Computed values

Within r2SCAN meta-GGA, BeB2C2 in Pbcm is found to have a calculated band gap Eg of 0.0 eV.